Computed values

Compound, Space group, Method, Shear modulus [GPa], Young's modulus [GPa]
Cs5Cu2In2ReSe10, C2/c, r2SCAN+rVV10, 7, 18
Cs5Rb10Cu15SbO4(AsO4)9, Cm, r²SCAN, 14, 34
RbCaAu2As2, P6_3/mmc, r²SCAN, 22, 58
CuZn4S4Cl, P2_13, r2SCAN+rVV10, 25, 67
Mn2GeSi4O12, P-1, r2SCAN+U+rVV10, 34, 89
Sr2ThIr8PbGe6Si2, P4/mmm, GGA-PBEsol, 77, 193
Sc6MoO12, R-3, r²SCAN, 80, 209
NaTi12B6O6N6, P-62m, r²SCAN, 68.7, 174